Computed values

Within HSE06, Al on Y's site in cubic Y2O3 (Ia-3) (charge +1, spin 1/2, on the Y site with 6 O at a mean 2.28 Å, about C1 symmetry, nucleus: Y with 6 O at 2.23 to 2.40 Å, 2.34 Å from the atom with the most spin) (remark: the isotropic part lacks core polarization) is found to have a ⁸⁹Y isotropic hyperfine coupling constant of 5.37 MHz and an axial component b of the ⁸⁹Y hyperfine tensor (where A∥ = a + 2b) of -0.16 MHz.